| formula | case | functional | remark | log₁₀ of the first-order rate constant for reaction from the adsorbed state, in s⁻¹, at 300 °C | log₁₀ of the first-order rate constant for reaction from the adsorbed state, in s⁻¹, at 400 °C |
|---|---|---|---|---|---|
| α-cristobalite SiO2(101) with 4.9 single silanols per nm² | reaction O-SiMe(OMe)2* + O3 → O-Si(OMe)2(OOOMe)* (oxidant's insertion; following O-H* + SiMe(OMe)3 → O-SiMe(OMe)2* + MeOH; the grafted Si is bonded to one O of the surface), 1.63 nm² cell | transition-state theory on rev-vdW-DF2//r2SCAN+rVV10 | not checked against measurements; a spin crossing wasn't calculated; one determinant describes ozone poorly; other bonds change too | 2.8 | 4.1 |